First-principles data

- monoclinic InScGaN3 [Cm, no. 8]: GGA-PBEsol average distance between Ga and its 4 nearest neighbours 1.994 angstrom, average distance between Sc and its 4 nearest neighbours 2.091 angstrom
- monoclinic In2GaSb3 [Pm, no. 6]: r²SCAN average distance between Ga and its 4 nearest neighbours 2.700 angstrom
- orthorhombic AlGaPAs [Pmc21, no. 26]: GGA-PBEsol average distance between Ga and its 4 nearest neighbours 2.412 angstrom
- triclinic Y2AlGa3N6 [P1, no. 1]: GGA-PBEsol average distance between Ga and its 4 nearest neighbours 1.951 angstrom
- monoclinic InGaO3 [Cm, no. 8]: GGA-PBEsol average distance between Ga and its 4 nearest neighbours 1.939 angstrom
- monoclinic In3Al2GaSb6 [C2, no. 5]: GGA-PBEsol average distance between Ga and its 4 nearest neighbours 2.671 angstrom, average distance between Al and its 4 nearest neighbours 2.688 angstrom
- monoclinic In2GaBAl4N8 [Cm, no. 8]: GGA-PBEsol average distance between Ga and its 4 nearest neighbours 1.973 angstrom, average distance between B and its 4 nearest neighbours 1.713 angstrom
- In2Ga3AlAs6 [Cm]: GGA-PBEsol average distance between Ga and its 4 nearest neighbours 2.472 angstrom
- orthorhombic Au3In2GaSb2 [Pmm2, no. 25]: GGA-PBE average distance between Ga and its 4 nearest neighbours 2.697 angstrom
- monoclinic In5GaAl2As8 [Pm, no. 6]: GGA-PBEsol average distance between Ga and its 4 nearest neighbours 2.482 angstrom, average distance between In and its 4 nearest neighbours 2.622 angstrom
- monoclinic GaAlO3 [Cm, no. 8]: GGA-PBE average distance between Ga and its 4 nearest neighbours 1.910 angstrom
- monoclinic InGa2Al3P6 [Cm, no. 8]: GGA-PBEsol average distance between Ga and its 4 nearest neighbours 2.365 angstrom
- Au3Al2GaTe6 [Cm]: GGA-PBEsol average distance between Ga and its 4 nearest neighbours 2.766 angstrom, average distance between Al and its 4 nearest neighbours 2.703 angstrom
- monoclinic GaAl2N3 [Cm, no. 8]: GGA-PBEsol average distance between Ga and its 4 nearest neighbours 1.940 angstrom
- InGaAl2O6 [Cm]: GGA-PBEsol average distance between Ga and its 4 nearest neighbours 1.979 angstrom, average distance between In and its 4 nearest neighbours 1.996 angstrom
- Ga2AlAs3 [Pm]: r²SCAN average distance between Ga and its 4 nearest neighbours 2.457 angstrom
- In3Ga3Al4Sb10 [Pm]: GGA-PBEsol average distance between Ga and its 4 nearest neighbours 2.658 angstrom, average distance between In and its 4 nearest neighbours 2.790 angstrom
- monoclinic In2AlGaS3Se [Pm, no. 6]: GGA-PBEsol average distance between Ga and its 4 nearest neighbours 2.446 angstrom, average distance between Al and its 4 nearest neighbours 2.412 angstrom